First-principles data

formula & symmetry & theory & lattice constant a [Å] & lattice parameter c [Å] & crystal density [g/cm^3] & average nearest-neighbour interatomic distance [Å] & minimum distance from Te to its nearest neighbors [Å] & distance from Te to its farthest first-shell neighbor [Å] \\
\hline
tetragonal Ni6SbTe2 & I4mm, no. 107 & PBEsol & 3.763 & 18.84 & 9.078 & 2.521 & 2.468 & 2.662 \\